First-principles data

1. TaW2Mo4 [I4mm]: HSE06 hybrid DFT (remark: doubtful: it includes the strain energy of another functional's geometry) formation enthalpy -0.08 eV atom⁻¹
2. Cr2Co3Ir3 [Fmmm, orthorhombic]: DFT (PBEsol) (remark: doubtful) formation enthalpy -0.10 eV atom⁻¹
3. ordered Mg0.5Zn0.25Cd0.25S [Cm, monoclinic]: SG4 (remark: doubtful: it includes the strain energy of another functional's geometry) formation enthalpy -0.97 eV atom⁻¹
4. SrCaCo4GaB3 [C2, monoclinic]: AM05 (remark: doubtful: it includes the strain energy of another functional's geometry) formation enthalpy -0.22 eV atom⁻¹
5. ordered Al0.125In0.125Ga0.75Te0.75S0.25 [Cm, monoclinic]: PET-OMat-S+D3(BJ) (machine-learned potential) formation enthalpy -0.40 eV atom⁻¹
6. Cu2Sb2Se5 [C2/m]: PET-OMat-S (machine-learned potential) (remark: doubtful: it includes the strain energy of another functional's geometry) formation enthalpy -0.12 eV atom⁻¹
7. Mg2CdY3PtCu2 [Amm2, orthorhombic]: DFT (PBEsol) formation enthalpy -0.45 eV atom⁻¹
8. Sr2Ni3 [P-3m1, trigonal]: TM (remark: doubtful: it includes the strain energy of another functional's geometry) formation enthalpy 0.01 eV atom⁻¹